Calculations on Ti<sub>4</sub>Al<sub>3</sub> (Cmmm) with HISS yield an electronic density of states near the Fermi level (within about 0.4 eV) of 0.427 states/eV per atom.
With DFT-r2SCAN, we obtain for Nb<sub>Hf</sub><sup>0</sup> (site 1 of 3) in Hf<sub>3</sub>Ta<sub>3</sub>NbC<sub>7</sub> (P1) (28-atom host supercell) an electronic density of states near the Fermi level (within about 0.4 eV) of 0.275 states/eV per atom.
Calculations on Ru<sub>3</sub>NiAl<sub>4</sub> (Pmmm) with MGGAC yield an electronic density of states near the Fermi level (within about 0.4 eV) of 0.471 states/eV per atom.
Calculations on Ga<sub>Al</sub> (site 4 of 4) in Pt<sub>3</sub>Ni<sub>4</sub>Al<sub>7</sub> (P4/mmm) (dopant: Ga, 3.57%) with r2SCAN+rVV10 yield an electronic density of states near the Fermi level (within about 0.4 eV) of 0.387 states/eV per atom.
Calculations on Sc<sub>8</sub>Co<sub>3</sub>Au<sub>3</sub>Cu<sub>2</sub> (I4/mmm) with DFT-r2SCAN yield an electronic density of states near the Fermi level (within about 0.4 eV) of 0.661 states/eV per atom.
With OFR2, we obtain for Ru<sub>Y</sub> (17-fold site) in YSi<sub>3</sub> (I4/mmm) (site fraction 1/8) an electronic density of states near the Fermi level (within about 0.4 eV) of 0.358 states/eV per atom.
With r2SCAN+rVV10, we obtain for Sr5Ga2Bi (I4/mcm) an electronic density of states near the Fermi level (within about 0.4 eV) of 0.796 states/eV per atom.
Calculations on YCu<sub>4</sub>Ga<sub>8</sub> (C2/m) with r2SCAN+D3(BJ) yield an electronic density of states near the Fermi level (within about 0.4 eV) of 0.259 states/eV per atom.
Calculations on Ga<sub>Fe</sub><sup>0</sup> (site 1 of 2) in Fe<sub>3</sub>Co<sub>8</sub>Ga<sub>5</sub> (R-3m) (48-atom host supercell) with DFT-PBEsol yield an electronic density of states near the Fermi level (within about 0.4 eV) of 0.530 states/eV per atom, a spin polarization near the Fermi level of 2.59 %, a total magnetization of the cell of 40.8 μ_B and a maximum spin magnetic moment on a single atom of 2.760 μ_B.
Calculations on CaAg6Ga4 (P-6m2) with TPSS yield an electronic density of states near the Fermi level (within about 0.4 eV) of 0.349 states/eV per atom.
With DFT-PBEsol, we obtain for Pb<sub>Bi</sub> (3-fold site) in Bi<sub>4</sub>As<sub>3</sub> (R-3m) (site fraction 1/16) an electronic density of states near the Fermi level (within about 0.4 eV) of 0.488 states/eV per atom.
With DFT-HSE06, we obtain for Rh<sub>Al</sub> in AlB<sub>2</sub> (P6/mmm) (site fraction 1/18) an electronic density of states near the Fermi level (within about 0.4 eV) of 0.118 states/eV per atom.
With r2SCAN+rVV10+SOC, we obtain for Hf<sub>2</sub>V<sub>3</sub>Pt (R-3m) an electronic density of states near the Fermi level (within about 0.4 eV) of 0.791 states/eV per atom.
With BEEF-vdW, we obtain for Mo substituting for Co in CsCl-type CoSi (Pm-3m) (1 in 16) an electronic density of states near the Fermi level (within about 0.4 eV) of 0.587 states/eV per atom, a spin polarization near the Fermi level of -35.70 %, a total magnetization of the cell of 8.58 μ_B and a maximum spin magnetic moment on a single atom of 0.789 μ_B.
Calculations on Sb<sub>Nb</sub> (site 3 of 3) in HfNb<sub>3</sub>CN<sub>2</sub> (C2) (site fraction 1/15) with r2SCAN+SOC yield an electronic density of states near the Fermi level (within about 0.4 eV) of 0.374 states/eV per atom.
With DFT-PBEsol, we obtain for Au<sub>Sn</sub> in Cu<sub>3</sub>Sn (P6<sub>3</sub>/mmc) (dopant: Au, 16.7%) an electronic density of states near the Fermi level (within about 0.4 eV) of 0.294 states/eV per atom.